Simulation summary

Calculations on ScZrGa4 (space group F-43m, No. 216) with PBEsol yield a density of states within about 0.2 eV of the Fermi level of 0.428 states/eV per atom, a shear modulus (Hill average) of 76.63 GPa, a Young's modulus (Hill average) of 186.2 GPa, an elastic constant C11 of 220.5 GPa, an elastic constant C12 of 53.08 GPa and an elastic constant C44 of 72.23 GPa. With HSE06, we obtain for Sr2Pt2In (space group Immm, No. 71) (remark: doubtful: it includes the strain energy of another functional's geometry) a formation energy of -0.86 eV/atom. Calculations on ordered AgAlSe1.5Te0.5 (space group C2, No. 5) with PBEsol yield a volume of 25.4 Å³/atom. Calculations on Ag2HgGeTe3S (space group Cm) with r²SCAN yield a density of 6.295 g/cm³, a mean distance to the nearest neighbour of 2.517 Å, a lattice constant a of 8.915 Å, a lattice constant b of 8.808 Å, a lattice constant c of 7.468 Å and a β of the conventional cell of 125.6 °. With SevenNet-l3i5 (machine-learned potential), we obtain for Cs2AuCl (space group P4/mmm, No. 123) a lowest optical phonon at the zone centre (negative if imaginary) of 28.79 cm⁻¹. Calculations on Ni2Zn2Ge (space group P-3m1) with PBEsol yield an elastic constant C33 of 243.4 GPa, an elastic constant C44 of 55.32 GPa, a Drude plasma energy (mean over directions) of 6.114 eV, a Drude plasma energy (in the basal plane) of 6.603 eV, a Drude plasma energy (along c) of 4.995 eV and a resistivity times mean free path, ρλ (mean over directions) of 8.989 10⁻¹⁶ Ω m². Calculations on TiNiAl (space group P6_3/mmc, No. 194) with MACE-MPA-0 (machine-learned potential) yield a shear modulus (Hill average) of 53.46 GPa, a Young's modulus (Hill average) of 141.3 GPa, an elastic constant C11 of 260.2 GPa, an elastic constant C12 of 117.3 GPa, an elastic constant C13 of 85.99 GPa and an elastic constant C33 of 148.6 GPa. With PET-OMAD-S+D3(BJ) (machine-learned potential), we obtain for ordered In2Sn0.5Ge0.5S (space group I-4, No. 82) a bulk modulus of 49 GPa.